DFT results

compound  symmetry  theory  net spin moment [Bohr magnetons per atom]
NbTeCl  C2/m  r2SCAN+D4  0.00